DFT results

interfacial diffusion of H at the Mo(110)/TiN(111) coincidence interface with N-terminated TiN, domain-matched at 14:13 surface unit cells, 0.8° twist, TiN carrying strains of 0.2% and -2.7% / DFT-PBEsol (remark: the same calculation in r2SCAN missed its lab check; an idealized interface) / energy of substitutional H above the most favourable H configuration there 1.46 eV / energy of the H interstitial relative to the lowest-energy H configuration there 0.00 eV
H diffusion along the coincidence interface of Cu(111) with C-terminated 3C-SiC(-1-1-1), domain-matched at 13:9 surface unit cells, 13.9° twist, SiC carrying strains of -1.4% and -1.4% / DFT-PBEsol (remark: the same calculation in r2SCAN missed its lab check; an idealized interface) / energy of substitutional H above the most favourable H configuration there 0.00 eV / energy of the H interstitial relative to the lowest-energy H configuration there 0.20 eV
boundary diffusion of H in hcp Ru along the (11-23)[1-100] symmetric tilt boundary / RPBE (remark: the same calculation in r2SCAN missed its lab check) / energy of substitutional H above the most favourable H configuration there 1.25 eV / energy of the H interstitial relative to the lowest-energy H configuration there 0.00 eV